We ran r2SCAN with half a core hole on an O atom (neighbours Zn at 1.99 Å (which has 4 O), Zn at 2.02 Å (5 O), Zn at 2.06 Å (4 O), In at 2.22 Å (6 O)) in amorphous 2:1:1 indium-gallium-zinc oxide (melt-quench model no. 6, without defects, 1 eV smearing, energy calibration from the experimental ZnO peak position) (remark: such values missed their lab check; a learned potential made the glass) and found that its onset of the O K-edge absorption (where the cross-section reaches 0.25 Mb) is 532.03 eV, its centroid of the O K-edge absorption (over 528 to 548 eV) is 538.61 eV, its peak energy of the O K-edge absorption (1st of 3 peaks) is 534.6 eV, its peak energy of the O K-edge absorption (2nd of 3 peaks) is 537.4 eV and its peak energy of the O K-edge absorption (3rd of 3 peaks) is 542.9 eV.

When an O atom (bonded to 2 Ga and 1 Zn; 3.66 Å from the defect) at interstitial H (charge +1; as a hydroxyl; nearest metals Ga at 2.3 Å, Ga at 2.4 Å, Zn at 2.5 Å, Zn at 2.6 Å and Ga at 3.1 Å) in amorphous 1:4:1 indium-gallium-zinc oxide is calculated with r²SCAN (remark: such values missed their lab check; a learned potential made the glass), the quadrupole coupling C_Q of ¹⁷O is 6.15 MHz and the field-gradient asymmetry η is 0.34.

We ran HSE on Sb on Se's site in zinc-blende ZnSe (F-43m) (charge -1) and found that its on-site force constant of Sb (in any direction) is 11.9 eV/Å².

When a Ga atom (bonded to 4 O at 1.83 to 1.89 Å) (the 2nd highest in coupling of 3 such) in amorphous In-Ga-Zn oxide (In:Ga:Zn = 1:3:6) (defect-free, quenched sample 5) is calculated with HSE06 on r2SCAN geometries (remark: such values missed their lab check; a learned potential made the glass), the quadrupole coupling C_Q of ⁷¹Ga is 12.3 MHz.

We ran HSE06 on r2SCAN geometries on beryllium oxide (BeO) (#186) (wurtzite-type, stretched along [10-10] with transverse and shear stresses relaxed to zero) (remark: the same calculation in r2SCAN missed its lab check) and found that its ideal tensile strength (estimated at r2SCAN's peak strain) is 39.2 GPa.

When Al-site Ir (Ir_Al) in α-aluminum oxide (#167) (charge -1, spin 1/2, about C1 symmetry, nucleus: O with 3 Al at 1.82 to 2.01 Å and 1 Ir at 2.08 Å, 2.08 Å from the atom with the most spin) is calculated with HSE, the isotropic ¹⁷O hyperfine coupling a is -9.40 MHz, the axial ¹⁷O hyperfine coupling b (A∥ = a + 2b) is -1.87 MHz, the quadrupole coupling eQVzz/h of ¹⁷O is 3.01 MHz, the field-gradient asymmetry η is 0.81, the net spin on the atom (in its Voronoi cell) is 0.006 electrons and the net s spin on the atom (in its PAW sphere) is 0.001 electrons.

When Mg on Si's site next to Sn on Si's site in α-quartz SiO2 (P3221) (charge -1, spin 1/2, about C1 symmetry, nucleus: Si with 4 O at 1.60 to 1.63 Å, 3.37 Å from the atom with the most spin) is calculated with PBEsol on HSE06 geometries (remark: HSE06, which gave the structure, may spread the hole too far; the isotropic part lacks core polarization), the isotropic ²⁹Si hyperfine coupling a is 14.2 MHz and the axial ²⁹Si hyperfine coupling b (A∥ = a + 2b) is -1.77 MHz.

We ran HSE06 on r2SCAN geometries on an O atom (bonded to 1 In, 1 Ga and 2 Zn at 1.84 to 2.33 Å) in amorphous 2:1:2 indium-gallium-zinc oxide (defect-free, melt-quenched sample 5) (remark: such values missed their lab check; a learned potential made the glass) and found that its quadrupole coupling C_Q of ¹⁷O is 4.27 MHz.